{"formula": "Rh2NiAl", "sg": "P4/mmm", "case": "neutral N interstitial, 32-atom cell", "xc": "mBEEF", "DOS near EF (about ±0.4 eV) [states/eV per atom]": 0.814}